DFT results

At the r2SCAN ΔSCF on r2SCAN+rVV10 geometries level, a surface Si atom (bonded to 3 Si, and to O of the adsorbate; 2.0 Å below the adsorbate-free surface's top heavy atom) beside reacted CO2 (turned into C2H3O2 (with CH3 from the slab, on Si)) on CH3-terminated Si(111) (one CH3 per surface Si atom) (coverage 0.87 per nm²) (remark: other products may be lower) shows a Si 2p3/2 binding energy (referenced to the vacuum level of the adsorbate-free surface, calibrated to one measured line) of 104.13 eV, a Si 2p3/2 relative binding energy (substrate line set to zero) of 1.08 eV, a ΔBE_initial(Si 2p3/2) vs. substrate peak of 0.81 eV and a ΔBE_final(Si 2p3/2) vs. substrate peak of 0.27 eV.